ordered In0.6Ga0.4As0.8Sb0.2 (No. 44); PBEsol; V/N: 27.1 Å³/atom
B4AlSb3As2 (No. 44); PET-OMAD-S (machine-learned potential); V/N: 17.8 Å³/atom